crystal  symmetry  system  method  5 nm particle formation energy from slabs optimized with a machine learning potential rather than DFT [eV/atom]
TbRh3Sn2  P-3m1  face: (0 0 1)  r2SCAN, with faces that a learned potential relaxed and DFT didn't  -0.501
Bi<sub>4</sub>HgSe<sub>7</sub>  No. 12  -  r2SCAN+rVV10, with faces that a learned potential relaxed and DFT didn't  -0.308
Ni2Mn3O8  C2/m  -  r2SCAN+U, with faces that a learned potential relaxed and DFT didn't  -1.562
NaInSi<sub>2</sub>O<sub>6</sub>  No. 15  face: (1 1 -1)  r2SCAN, with faces that a learned potential relaxed and DFT didn't  -2.528
Y2O2(O2)  C2/m  -  r2SCAN, with faces that a learned potential relaxed and DFT didn't  -3.098